Computed values

O-enriched TiN(001)/monoclinic HfO2(010)/TiN(001) heterostructure (O excess of 7.5 nm⁻²), Hf atom (bonded to 5 O at 2.03 to 2.27 Å and 1 N at 2.05 Å; bonded to the added N; 3.0 Å into the monoclinic HfO2(010) from the electrode's outer plane) at N on O's site (1.5 Å into the monoclinic HfO2(010) from the electrode's outer plane) in a stack by PBEsol ΔSCF on r2SCAN geometries (remark: atoms' shifts narrowly missed their lab check; one small model of the interface; includes a wider rearrangement of the stack; the oxide's binding energies are probably too high) -> EB^F(Hf 4f, solid) − EB^V(Hf 4f, HfF4 gas) -9.14 eV